DFT results

Formula & System & Method & Remark & Result \\
\hline
bare W(110) surface & MoO2Cl2 adsorbed on a full inhibitor layer of (dimethylamino)trimethylsilane (bound by SiMe3(NMe2) → SiC5H14N* + ½ H2; 2.0 per nm²), 1.48 nm² cell, gas at 10 Pa & transition-state theory on r2SCAN+rVV10 & not checked against measurements; with estimated vibrations & log10 θ$_{eq}$ of the intact molecule at 400 °C, neglecting reactions -0.4 \\
a-SiO$_{2}$ (4.1 OH/nm²) & bis(ethylcyclopentadienyl)ruthenium adsorbed on a full inhibitor layer of trimethoxy(propyl)silane (bound by Si(nPr)(OMe)3 + H* → SiC5H13O2* + CH4O; 2.8 per nm²), 1.45 nm² cell, gas at 10 Pa & transition-state theory on rev-vdW-DF2//r2SCAN+rVV10 & not checked against measurements; one patch of a glass that a learned potential made; the slab has a lower form; with estimated vibrations & log10 θ$_{eq}$ of the intact molecule at 250 °C, neglecting reactions -9.6 \\
bare Ru(0001) surface & bis(2,4-dimethylpentadienyl)ruthenium adsorbed on a full inhibitor layer of (dimethylamino)trimethylsilane (bound by SiMe3(NMe2) → SiC5H14N* + ½ H2; 1.9 per nm²), 1.57 nm² cell, gas at 10 Pa & transition-state theory on rev-vdW-DF2//r2SCAN+rVV10 & not checked against measurements; with estimated vibrations & log10 θ$_{eq}$ of the intact molecule at 250 °C, neglecting reactions -14.5 \\
a-Al$_{2}$O$_{3}$ (7.2 OH/nm²) & MoCl5 adsorbed on a full inhibitor layer of HCOOH (bound by HCOOH + OH* → CHO2* + H2O; 4.5 per nm²), less one molecule per cell,, 1.11 nm² cell, gas at 10 Pa & transition-state theory on r2SCAN+rVV10 & not checked against measurements; one patch of a glass that a learned potential made; the slab has a lower form; with estimated vibrations & log10 θ$_{eq}$ of the intact molecule at 400 °C, neglecting reactions -2.1 \\
(0001)-oriented β-Si$_{3}$N$_{4}$ surface exposing 6.0 Si-H sites/nm² and 6.0 NH sites/nm² & Mo(CO)6 adsorbed, 1.50 nm² cell, gas at 10 Pa & transition-state theory on optB88-vdW//r2SCAN+rVV10 & not checked against measurements & log10 θ$_{eq}$ of the intact molecule at 250 °C, neglecting reactions -8.1 \\
a-HfO$_{2}$ (6.7 OH/nm²) & pentakis(dimethylamido)tantalum adsorbed, 1.19 nm² cell, gas at 10 Pa & transition-state theory on rev-vdW-DF2//r2SCAN+rVV10 & not checked against measurements; a lower, reacted state exists; one patch of a glass that a learned potential made & log10 θ$_{eq}$ of the intact molecule at 250 °C, neglecting reactions -6.4 \\
O-terminated TiN(111) with 1 ML O on the sites of the next N layer and H on 1/3 of the O atoms & dichlorobis(cyclopentadienyl)hafnium adsorbed, 0.93 nm² cell, gas at 10 Pa & transition-state theory on optB88-vdW//r2SCAN+rVV10 & not checked against measurements & log10 θ$_{eq}$ of the intact molecule at 250 °C, neglecting reactions -3.6 \\